DFT results

[WC] VNbO4 (P2_1/c), neutral oxygen monovacancy (next to 2 Nb and 1 V), 36-atom supercell, referenced to the pure elements (remark: doubtful: it includes the strain energy of another functional's geometry): E_f = 6.01 eV
[DFT-PBE] SbNbTe4 (P2/m), molybdenum at the niobium position, site fraction 1/4 (remark: doubtful: it includes the strain energy of another functional's geometry): ΔE_sub = 1.21 eV
[DFT-HSE06] KCdCl3 (010) (Pnma), slab thickness = 6.1 Å: computed electronic band gap = 4.93 eV
[PET-OMat-S (machine-learned potential)] Ba2SeS (P4/mmm): modulus of rigidity (Hill average) = 22.26 GPa, Hill-averaged Young's modulus = 55.67 GPa, formation energy referenced to the Fm-3m phases of BaS and BaSe = 12.21 meV per atom, Poisson's ratio (Hill) = 0.250, longitudinal wave velocity of the polycrystalline aggregate = 3.852 km s⁻¹, S-wave velocity of the polycrystalline material = 2.224 km s⁻¹
[DFT-PBEsol] Li4BrCl3 (Pm-3m): crystal density = 2.585 g/cm^3, ⟨dNN⟩ = 2.581 Å, unit-cell parameter a = 5.161 Å, average bond length from Cl to its 6 closest atoms = 2.581 Å, average bond length from Br to its 6 closest atoms = 2.581 Å
[DFT-PBE] Sb2Te3, silicon at the antimony position in a sheet, doped with 5.56% silicon: work function Φ = 4.87 eV
[PW91] PbZnS2 (Cm): computed minimum direct band gap = 1.647 eV
[DFT-PBEsol] RuNiSi4 (P4/mmm): density of electronic states g(E) within roughly 0.2 eV on either side of the Fermi level = 0.344 states/eV per atom
[HSE06@PBE] α-Ga2O3: computed minimum direct band gap = 4.173 eV [experiment: smallest direct gap = 5.3 eV (α (corundum))]
[WC] antiperovskite Sr3PbO (Pm-3m): bulk modulus B0 = 48 GPa
[DFT-r2SCAN] Sc3InN4 (I4/mmm), carbon at the nitrogen position (next to 2 In and 4 Sc), doped with 12.5% carbon: unit-cell parameter a = 4.552 Å, c = 9.234 Å, average distance from the dopant site to its 6 nearest neighbors = 2.294 Å, ΔV/V (per-atom volumes) = 1.433 %
[r²SCAN+rVV10] AlBN2 (11-20) (P3m1), slab thickness = 8.6 Å (remark: doubtful: it includes the strain energy of another functional's geometry): surface formation energy = 1.33 J/m2
[DFT-PBE] TaPtSi2 (Pmn21), (100) surface, 3.5 Å film (remark: doubtful: it includes the strain energy of another functional's geometry): surface formation energy = 1.51 J/m2
[DFT-PBEsol] La2Ni2In (P4/mbm): formation energy = -0.43 eV per atom
[HSE06@PBE] Tl2SrPbI6 (C2/m): computed electronic band gap = 3.08 eV
[DFT-PBE] Ta2O5 (010) (Pmmn), slab thickness = 6.5 Å: electron affinity χ = 3.64 eV [experiment: Ta2O5 (phase not stated): electron affinity = 3.3 eV]